Simulation summary

## MoO$_2$Br$_2$ on the (110) surface of molybdenum precovered with 10.7 NH species per nm², 1.12 nm² cell
rev-vdW-DF2 results
remark: the layer rearranges into a higher form than its reference, and a lower one may exist
net Bader charge on the adsorbate: -1.56 e
work function change on adsorption: 1.68 eV
highest harmonic wavenumber of the adsorbate: 760 cm-1

## ordered Mg$_{0.5}$Zn$_{0.5}$Se in P$\bar{4}$m2, #115, O interstitial ($\mathrm{O_{i}}$), an ordered alloy
r2SCAN+rVV10 results
remark: the spin is unsure; a lower state may be missing
unpaired electrons (charge +1): 1
unpaired electrons (charge 0): 0.0
unpaired electrons (charge -2): 0.0
local moment on the O atom (charge +1, in its PAW sphere): 0.08 μB

## monoclinic HfO$_2$($\bar{1}$11) bearing 2.3 terminal OH and 2.3 bridging OH per nm² (hydroxylated), reaction OH* + tBuOH → OtBu* + H2O (surface group's replacement), 1.31 nm² cell
r2SCAN+rVV10 results
length of the new Hf-O bond in the product: 1.97 Å

## OH-terminated α-cristobalite SiO$_2$(101) with 4.9 single Si-OH groups per nm², band of the Si-O stretch of OH bonded to Si (2 modes per cell) at the reacting site after the step O-HfBr3* + NH3 → O-HfBr2(NH2)* + HBr (earlier: HfBr4 binds at O-H and loses Br as HBr), 1.6 nm² cell
r2SCAN+rVV10 results
remark: not checked against measurements; the product may have lower forms
infrared intensity (per cell, field normal to the surface): 55 km/mol

## half-SH, half-H terminated Ge(100)-(2×1) surface (one of each per dimer, every SH on the same side of the row), etch step (*Ge)2(*GeH)Ge(SH) + HCl(g) → (*Ge)(*GeH)GeCl(SH) + *GeH (HCl breaking the Ge-Ge back bond), at a site where one Ge atom starts bonded to S at 2.26, Ge at 2.45, Ge at 2.46, Ge at 2.50 Å, 1.28 nm² cell
HSE06-D3(BJ)//r2SCAN+rVV10 results
remark: not checked against measurements
adsorption energy before reaction (negative if bound): -0.33 eV
reaction energy (from the separated reactants to the product): 0.45 eV
reaction energy (from the separated reactants to the product, at the best site found): 0.34 eV

## 2H-MoS2 in P63/mmc, Se on S's site next to a vacancy of S, 2H polytype, at the measured lattice, charge 0
DFT-r2SCAN results
Bader charge of S (mean over 2 atoms 5.2 Å from the defect's centre): -0.61 e
Bader charge of S (one atom 5.7 Å from the defect's centre): -0.61 e

## gas-phase formation of TiH$_2$F$_2$ and SiH$_3$F from TiHF$_3$ and SiH$_4$ via ligand exchange
transition-state theory with Eckart tunneling on r2SCAN-D4//ωB97X-D3(BJ) results
remark: not checked against measurements
log10 of the rate constant in cm³ molecule⁻¹ s⁻¹ (100 °C, high-pressure limit): -25.2
log10 of the rate constant in cm³ molecule⁻¹ s⁻¹ (200 °C, high-pressure limit): -22.6
log10 of the rate constant in cm³ molecule⁻¹ s⁻¹ (300 °C, high-pressure limit): -20.8
log10 of the rate constant in cm³ molecule⁻¹ s⁻¹ (400 °C, high-pressure limit): -19.6

## OsAl in Pm$\bar{3}$m, #221, one Br atom captured by the Al monovacancy, Br next to 8 Os and 6 Al
PBEsol on rescaled r2SCAN geometries results
remark: not checked against measurements; the small cell strains the interstitial, raising its energy; the lone vacancy reconstructs, with one Os atom moved from its own site to a site of Al
binding energy of interstitial Br to the vacancy (positive if they attract, without zero-point energy): 6.22 eV
binding energy of interstitial Br to the vacancy (positive if they attract, with zero-point energy from r2SCAN): 6.25 eV

## beta-Ga2O3 in C2/m, Zn on Ga's site next to interstitial Li, charge +1, spin 1/2, on the Ga site with 4 O at a mean 1.84 Å, about C1 symmetry, nucleus: Ga with 4 O at 1.82 to 1.89 Å, 3.24 Å from the atom with the most spin
PBEsol on HSE06 geometries results
remark: the isotropic part lacks core polarization
isotropic ⁶⁹Ga hyperfine coupling a: -32.3 MHz
axial ⁶⁹Ga hyperfine coupling b (A∥ = a + 2b): -0.95 MHz

## (001)-oriented polar orthorhombic ZrO$_2$ (space group Pca2_1) between short-circuited (110)-oriented molybdenum electrodes, 8 cation planes thick, bcc Mo strained to fit the film, abrupt single-domain model, polarization counted from cubic fluorite, with 1 O added for each outermost cation at its top interface, at the top electrode
PBEsol on r2SCAN+rVV10 geometries results
remark: the same calculation in r2SCAN+rVV10 missed its lab check; includes any change in the interface's bonding
change in the electron barrier on polarization switching (pointing away from the electrode minus toward it): 0.19 eV

## RuF5 on F-precovered Ru(0001) (11.8 F/nm²), surface cell area 1.02 nm²
RPBE//rev-vdW-DF2 results
remark: the same calculation in rev-vdW-DF2 missed its lab check on clean surfaces; an adsorbed state may be short-lived
adsorption energy (negative if bound): 2.45 eV
change in adsorption energy from the clean surface (positive if weaker): 5.27 eV

## In-Ga-Zn oxide (amorphous, 1:3:6 metal atomic ratio), Ga atom (bonded to 4 O; 3.12 Å from the defect) at interstitial H (charge -1; as H on metal; nearest metals Zn at 1.6 Å, In at 2.2 Å, Zn at 2.6 Å, Ga at 2.7 Å and Ga at 3.1 Å)
LAK on r2SCAN geometries results
remark: such values missed their lab check; a learned potential made the glass; usually not the lowest form at this charge; includes a lasting rearrangement of the glass
quadrupole coupling C_Q of ⁷¹Ga: -12.5 MHz

## NiAl in Pm$\bar{3}$m, #221, Ca substituting for Ni ($\mathrm{Ca_{Ni}}$)
DFT-r2SCAN results
Bader charge of Ca: 1.01 e
magnetic moment of Ca: 0 μB
relaxation volume: 18.1 Å³
shortest Ca-Al distance: 2.69 Å
shortest Ca-Ni distance: 2.86 Å

## bilayer of α-In2Se3-type In2Te3 (fourfold side up) on α-In2Se3-type In2Te3 (fourfold side down) midway between AbBcA BcAaB and AbBcA CaBbC stacking, sites lettered from the bottom, anions in capitals
rev-vdW-DF2 results
remark: not checked against measurements; a layer's own planes slip at some shifts, so it may keep its form only by symmetry; a layer's own planes begin to slip between the stable stackings; sensitive to the choice of valence shells
energy relative to AbBcA BcAaB stacking: 47.94 meV per unit cell

## amorphous hydrogenated silicon carbide (a-SiC:H) containing 42 at.% hydrogen (Si$_{40}$C$_{44}$H$_{60}$ model), reaction Si-CH3 + CH3OH → Si-OCH3 + CH4 of one molecule with one Si-CH3 bond, at one 1.87 Å bond picked for a low transition state, with the attacked Si bonded to 1 H and 3 C, and the leaving C to 3 H and 1 Si at angles of 107°, 112° and 114° to the bond, in the product
r2SCAN+rVV10 results
remark: the glass is a bond-switching model
Bader charge of the attacked Si: 2.84 e
Bader charge of the molecule's O: -1.38 e

## reaction AlH2(dmap)* → AlH2* + dmap* on Al/Cu-terminated θ-CuAl2(101), dmap: 1-dimethylamino-2-propoxide
r2SCAN+rVV10//rev-vdW-DF2 results
remark: the same calculation in rev-vdW-DF2 missed its lab check; a bond is so stretched that an adsorbate may be little more than its pieces; the barrier may be far too high, as the path may not begin at the reactant's lowest pose; DFT didn't follow the whole path
activation barrier from the adsorbed reactant: 1.20 eV